ZrB$_2$/AlGaSb$_2$(001) stack; r²SCAN with HSE06 band edges (remark: this method failed a lab check: a barrier's change between two contacts on one III–V crystal; this method failed a lab check: a barrier's change between two nitrides or other such compounds on Si or Ge); electron Schottky barrier 0.573 eV; hole Schottky barrier 0.275 eV
Ga$_3$La$_4$Ge (No. 25); r²SCAN; compression modulus 53 GPa
rhombohedral CuCrO$_2$(1$\bar{1}$02) with a cubic NaBr(100) overlayer; r²SCAN+rVV10 with HSE06 band edges; valence band offset (NaBr relative to CuCrO$_2$) -1.62 eV; conduction band offset (NaBr relative to CuCrO$_2$) 0.461 eV
tetragonal Tb$_2$O$_2$Te(103)/cubic BaSnO$_3$(110) interface; r²SCAN+rVV10; ideal work of separation 1.20 J/m2; closest atomic contact across the interface 2.16 angstrom; interface dipole -0.571 eV
cubic Au(100)/cubic GeTe(100) interface; r²SCAN+rVV10; closest atomic contact across the interface 2.53 angstrom; interface dipole 0.866 eV
hexagonal NdGa$_2$(10$\bar{1}$2)/hexagonal AcBr$_3$(10$\bar{1}$1) interface; r²SCAN+rVV10 (remark: this method failed a lab check: work of separation); ideal work of separation 0.842 J/m2
Al$_{0.0625}$Ga$_{0.9375}$P$_{0.625}$Sb$_{0.375}$/AlAs heterojunction, pseudomorphic on GaAs(001); HSE06 + spin-orbit coupling; conduction band offset (AlAs relative to Al$_{0.0625}$Ga$_{0.9375}$P$_{0.625}$Sb$_{0.375}$) -0.290 eV; valence band offset (Al$_{0.0625}$Ga$_{0.9375}$P$_{0.625}$Sb$_{0.375}$ relative to AlAs) 0.852 eV; calculated band gap of Al$_{0.0625}$Ga$_{0.9375}$P$_{0.625}$Sb$_{0.375}$ 1.41 eV; calculated band gap of AlAs 1.97 eV
cubic CrN(100) with a tetragonal ZnF$_2$(101) overlayer; r²SCAN+rVV10 with HSE06 band edges; valence band offset (ZnF$_2$ relative to CrN) -4.28 eV; conduction band offset (ZnF$_2$ relative to CrN) 0.258 eV